First-principles data

Boltzmann equation in r²SCAN+rVV10 run on Mg2CdSe3 in Cc finished: max-to-min anisotropy ratio of the phonon thermal conductivity at 300 K from r²SCAN BTE calculations = 1.16, smallest principal value of the lattice thermal conductivity tensor at 300 K from the Boltzmann transport equation with r²SCAN = 4.95 W/m-K, ⟨Γ/ω⟩ (phonon BTE, r2SCAN, 300 K) = 1.00 %, isotropically averaged lattice contribution to the thermal conductivity at 300 K (vdW-corrected r2SCAN) = 5.3 W/m-K
Boltzmann equation in r²SCAN run on MgScCrS4 in Imma (remark: without scattering by spins) finished: max-to-min anisotropy ratio of the phonon thermal conductivity at 300 K from r²SCAN BTE calculations = 1.07, smallest principal value of the lattice thermal conductivity tensor at 300 K from the Boltzmann transport equation with r²SCAN = 13.09 W/m-K, directionally averaged lattice thermal conductivity κ_L at 300 K from the r2SCAN phonon BTE = 13.42 W/m-K
Boltzmann equation in r²SCAN run on Sr9Sn3N2 in P-3m1 (remark: without scattering by electrons or spins; metallic, and in good metals electrons carry most of the heat; the lattice part leaves out scattering by electrons, so may be too high) finished: max-to-min anisotropy ratio of the phonon thermal conductivity at 300 K from r²SCAN BTE calculations = 1.20, smallest principal value of the lattice thermal conductivity tensor at 300 K from the Boltzmann transport equation with r²SCAN = 1.02 W/m-K, r2SCAN direction-averaged lattice thermal conductivity κ_L at 300 K = 1.16 W/m-K
Boltzmann equation in r²SCAN run on SnIn2S in #122 (remark: without scattering by electrons) finished: max-to-min anisotropy ratio of the phonon thermal conductivity at 300 K from r²SCAN BTE calculations = 1.07, smallest principal value of the lattice thermal conductivity tensor at 300 K from the Boltzmann transport equation with r²SCAN = 4.13 W/m-K, directionally averaged lattice thermal conductivity κ_L at 300 K from the r2SCAN phonon BTE = 4.33 W/m-K
Boltzmann equation in r²SCAN run on Ir2Ba3O9 in #167 (remark: without scattering by spins) finished: max-to-min anisotropy ratio of the phonon thermal conductivity at 300 K from r²SCAN BTE calculations = 1.04, smallest principal value of the lattice thermal conductivity tensor at 300 K from the Boltzmann transport equation with r²SCAN = 1.96 W/m-K, r2SCAN direction-averaged lattice thermal conductivity κ_L at 300 K = 2.01 W/m-K
Boltzmann equation in r²SCAN run on Mo2O3 in R-3c (remark: without scattering by electrons) finished: max-to-min anisotropy ratio of the phonon thermal conductivity at 300 K from r²SCAN BTE calculations = 1.41, smallest principal value of the lattice thermal conductivity tensor at 300 K from the Boltzmann transport equation with r²SCAN = 34.46 W/m-K, directionally averaged lattice thermal conductivity κ_L at 300 K from the r2SCAN phonon BTE = 39.13 W/m-K
Boltzmann equation in r²SCAN run on Ba2MnTe3 in Pnma (remark: without scattering by spins) finished: max-to-min anisotropy ratio of the phonon thermal conductivity at 300 K from r²SCAN BTE calculations = 1.84, smallest principal value of the lattice thermal conductivity tensor at 300 K from the Boltzmann transport equation with r²SCAN = 0.88 W/m-K, r2SCAN direction-averaged lattice thermal conductivity κ_L at 300 K = 1.15 W/m-K
Boltzmann equation in r²SCAN run on Cr2MnK2S6 in #12 (remark: without scattering by spins) finished: max-to-min anisotropy ratio of the phonon thermal conductivity at 300 K from r²SCAN BTE calculations = 3.73, smallest principal value of the lattice thermal conductivity tensor at 300 K from the Boltzmann transport equation with r²SCAN = 1.68 W/m-K, r2SCAN direction-averaged lattice thermal conductivity κ_L at 300 K = 4.47 W/m-K
Boltzmann equation in r²SCAN+rVV10 run on AuLa5Te4 in #87 (remark: without scattering by electrons; metallic, and in good metals electrons carry most of the heat; the lattice part leaves out scattering by electrons, so may be too high) finished: max-to-min anisotropy ratio of the phonon thermal conductivity at 300 K from r²SCAN BTE calculations = 1.98, smallest principal value of the lattice thermal conductivity tensor at 300 K from the Boltzmann transport equation with r²SCAN = 7.45 W/m-K, isotropically averaged lattice contribution to the thermal conductivity at 300 K (vdW-corrected r2SCAN) = 9.89 W/m-K
Boltzmann equation in r²SCAN run on Be3ZnSe4 in #215 finished: max-to-min anisotropy ratio of the phonon thermal conductivity at 300 K from r²SCAN BTE calculations = 1.00, smallest principal value of the lattice thermal conductivity tensor at 300 K from the Boltzmann transport equation with r²SCAN = 28.82 W/m-K, average frequency-normalised phonon broadening at 300 K at the r2SCAN level = 0.5 %, directionally averaged lattice thermal conductivity κ_L at 300 K from the r2SCAN phonon BTE = 28.82 W/m-K
Boltzmann equation in r²SCAN run on dimagnesium carbide in #225 finished: max-to-min anisotropy ratio of the phonon thermal conductivity at 300 K from r²SCAN BTE calculations = 1.00, smallest principal value of the lattice thermal conductivity tensor at 300 K from the Boltzmann transport equation with r²SCAN = 30.70 W/m-K, average frequency-normalised phonon broadening at 300 K at the r2SCAN level = 2.7 %, directionally averaged lattice thermal conductivity κ_L at 300 K from the r2SCAN phonon BTE = 30.70 W/m-K
Boltzmann equation in r²SCAN+rVV10 run on CaAs2P in #2 (remark: without scattering by electrons) finished: max-to-min anisotropy ratio of the phonon thermal conductivity at 300 K from r²SCAN BTE calculations = 1.80, smallest principal value of the lattice thermal conductivity tensor at 300 K from the Boltzmann transport equation with r²SCAN = 2.62 W/m-K, isotropically averaged lattice contribution to the thermal conductivity at 300 K (vdW-corrected r2SCAN) = 3.52 W/m-K